First-principles data

SrGe7P12 (space group R-3) by r²SCAN => mean atomic volume 21.5 Å³/atom
Tl3U (space group Pm-3m, #221) by r²SCAN => K_0 57 GPa
Al4Pd3Ni (space group P4/mmm, #123) by r²SCAN => product of resistivity and electron mean free path along the least favourable axis 9.80 ×10⁻¹⁶ Ω m²
PtNi4La2Sb3 (space group P-4m2, #115) by r²SCAN => interband contribution to ε_2 at 3 eV 9.0, interband contribution to ε_2 at 5 eV 8.9